Computed values

transition-state theory on HSE06-D3(BJ)//r2SCAN+rVV10 gives the reaction O-H* + GaCl3 → O-GaCl2* + HCl on amorphous Al2O3 with 7.2×10¹⁴ OH/cm² (1.11 nm² supercell, gas pressure 10 Pa) (remark: r2SCAN+rVV10 missed its lab check on sticking probabilities; includes a surface proton's move; one patch of a glass that a learned potential made; other bonds change too; the saddle covers only part of the step; the slab has a lower form) a log10 of the net rate per site in s⁻¹ at 150 °C, ignoring competing reactions of -3.1, a log10 of the net rate per site in s⁻¹ at 250 °C, ignoring competing reactions of -0.2, a log10 of the net rate per site in s⁻¹ at 350 °C, ignoring competing reactions of 1.8 and a log10 of the net rate per site in s⁻¹ at 450 °C, ignoring competing reactions of 3.2.